compound; space group; case; theory; remark; result
TiN; No. 225; -; RPBE on rescaled r2SCAN geometries; not checked against measurements; area-normalised bulk conductance in the ballistic limit ([001] direction, 300 K) 1.10 ×10¹⁵ S/m²
fluorinated monoclinic HfO2(-111), with 18.3 F per nm²; -; reaction Hf(C2H5)* + 3 F* → Hf vacancy + HfF3(C2H5)(g) at a top Hf atom (originally bonded to already come out onto the surface, 6.3 Å from its site, and has 6 F), in a rebuilt form of the surface, 1.31 nm² cell; HSE06-D3(BJ)//r2SCAN+rVV10; "not checked against measurements; the surface has many rebuilt forms, and lower ones may exist; the surface is metastable, as it has a lower form"; energy to desorb the etch product 2.63 eV
ZrAl3; No. 139; Cl substituting for Al, the 4d Al site, D023 structure; RPBE + defect scattering theory; not checked against measurements; average residual resistivity per at.% over crystal directions, dilute limit 39.6 μΩ cm per at.%
B-Ta2O5; C2/c; Er on Ta's site; r2SCAN with HSE06 band edges; a further charge may be stable; "max. stable charge state q 0.00 e; lower limit of the stable charge states -2 e"
initially clean (10-10) facet of wurtzite-phase ZnO with HCl adsorbed to an areal density of 4.5 × 10¹⁴ cm⁻²; -; reaction HCl(g) → HCl(surface, split or whole), 1.34 nm² cell; (RPA+rSE)@PBEsol//r2SCAN+rVV10; not checked against measurements; coverage-averaged reaction energy, 0 → this coverage -2.04 eV
bare Cu(111); -; "reaction Ru(tmm)(CO)3 → Ru(CO)3* + tmm* (Ru(tmm)(CO)3 = tricarbonyl(trimethylenemethane)ruthenium) at a full inhibitor layer of aniline (bound by aniline → C6H6N* + ½ H2; 5.4 per nm²), less one molecule per cell,, 1.48 nm² cell, gas at 10 Pa"; transition-state theory on optB88-vdW//r2SCAN+rVV10; "not checked against measurements; the top may be a constrained point on the way into the layer; with estimated vibrations"; "Arrhenius activation energy of the reaction from the adsorbed state at 250 °C 2.94 eV; lg(k/s⁻¹) for the reaction starting from the adsorbed state, 250 °C -15.0; log10 of the rate constant of the reverse reaction in s⁻¹ at 250 °C 4.9; log10 of the site-normalised forward rate (s⁻¹) at 250 °C, reverse step neglected -23.4"
reaction Mo(N(CH3)2)(NH2)* → Mo(N(CH3)2)* + NH2* on Mo/N-terminated β-Mo2N(001); -; -; rev-vdW-DF2; this method puts whole depositions too far uphill; energy of reaction with all species adsorbed separately 0.90 eV
θ-CuAl2; I4/mcm; S on Cu's site; r2SCAN; not checked against measurements; "lowest principal value of the force dipole tensor (positive when it dilates the crystal) 3.7 eV; intermediate eigenvalue of the elastic dipole tensor (positive for lattice expansion) 7.5 eV; highest principal component of the elastic dipole tensor, P_max (positive for expansion of the host) 9.2 eV"